Within r²SCAN+rVV10, the band of the antisymmetric C-H stretch of CH3 bonded to N (the highest in wavenumber of 3 such; one mode per cell) at the reacting site after the step O-H* + O-Hf(C5H5)(NMe2)2* → (O)2Hf(C5H5)(NMe2)* + HNMe2 (earlier: HfCp(NMe2)3 binds at O-H and loses NMe2 as HNMe2) on amorphous SiO2 slab bearing 4.1 OH per square nanometer of surface (1.5 nm² cell) (remark: such values missed their lab check in r2SCAN+rVV10; one small patch, and a learned potential made the glass; the product may have lower forms) is found to have a harmonic vibrational wavenumber ν̃ of 3107 cm^-1, an anharmonicity-corrected wavenumber (Morse model) of 2980 cm^-1 and a harmonic wavenumber ν̃ of the deuterated analogue (D instead of H) of 2299 cm^-1. Within HSE06 at r²SCAN's lattice, the H_i–C_i complex in Si-I (charge -1, C1 symmetry, local vibrational mode: the highest of 6, mainly a stretch of C-H) is found to have a harmonic vibrational frequency (64-site supercell, single k-point) of 2930 cm^-1.